DFT results

[ωB97M-V//PBE0-D3(BJ)] gaseous MoHI2: electronic ground-state spin multiplicity = 4